Computed values

According to HSE06, AlFe3Ti2 (space group P4/mmm, No. 123) (uniaxial [001] strain of +3%) has a calculated bandgap of 0.00 eV.